Simulation summary

Calculations on trigonal In<sub>4</sub>NAs<sub>3</sub> (space group P3m1) (+1% uniaxial deformation along [0001]) with HSE06 yield an average volume per atom of 25.1 Å3/atom.